Calculated properties

| Compound | Symmetry | System | Theory | Remark | Result |
|---|---|---|---|---|---|
| ordered KCl0.5Br0.5 | R-3m, no. 166 | O-for-Cl substitution (OCl), site fraction 1/7 | PBEsol | - | M_tot per cell 0.999 Bohr magnetons; largest single-site spin moment (m_max) 0.731 Bohr magnetons |
| Mg2ZnO3 | P-1, no. 2 | neutral Mg vacancy (VMg) (site 1 of 2), supercell of 24 atoms | PBE | doubtful: the moment doesn't fit the electron count, so bands are partly filled on this k-mesh | M_tot per cell 1.756 Bohr magnetons; largest single-site spin moment (m_max) 0.174 Bohr magnetons |
| MnSbSe2I | C2/m, no. 12 | Sn-for-Sb substitution (SnSb), 16.7% Sn doping | PBEsol | - | M_tot per cell 29 Bohr magnetons; largest single-site spin moment (m_max) 4.199 Bohr magnetons |
| hexagonal Rb3Sb | P63/mmc | Se substituting for Sb, 1 in 6 | HSE06 | doubtful | M_tot per cell 1 Bohr magnetons |
| ZnN4H8Br2 | C2/m, no. 12 | Si-for-N substitution (SiN), site fraction 1/8 | LDA | - | M_tot per cell 1 Bohr magnetons |
| HfZr2TiO8 | P2, no. 3 | As-for-O substitution (AsO) (site 4 of 4), 12.5% As doping | mBJ | doubtful | M_tot per cell 0.200 Bohr magnetons; largest single-site spin moment (m_max) 0.067 Bohr magnetons |
| Al7AsSb6 | R3m | neutral Al vacancy (site 2 of 7), 42-atom cell | PBEsol | doubtful: it relaxed to a cell whose proportions differ from the given one's by over 8% | M_tot per cell 0.707 Bohr magnetons; largest single-site spin moment (m_max) 0.075 Bohr magnetons |
| brownmillerite-type Sr2In2O5 | - | P-for-O substitution (PO) (site 3 of 3), 10% P doping | PBE+D3(BJ) | - | M_tot per cell 0.999 Bohr magnetons; largest single-site spin moment (m_max) 0.255 Bohr magnetons |